DFT results

| Crystal | Case | Functional | Remark | Binding energy of the Ni 2p3/2 photoemission line (zero at the Fermi level, calibrated using one measured line) [eV] |
|---|---|---|---|---|
| bare Ni(100) surface | surface Ni atom (bonded to 8 Ni; level with the surface's top heavy atom; one of 16 alike) | RPBE ΔSCF on r2SCAN+rVV10 geometries | its calibration, in a metal, may not carry over; about the mean of a spin-split line | 851.51 |